{"formula": "silylation channel of the gas-phase ScCl3 + SiHCl3 reaction leading to Sc(SiCl3)Cl2 + HCl", "xc": "ωB97X-D3(BJ)", "Sc-Si distance (new bond, first product) [angstrom]": 2.62, "Mayer bond order between the newly bonded Sc and Si atoms in the first product": 0.70, "Hirshfeld partial charge on the Sc atom of the first product [e]": 0.49, "newly formed H–Cl bond distance in product 2 [angstrom]": 1.28, "H–Cl Mayer bond order in the second product (new bond)": 0.99}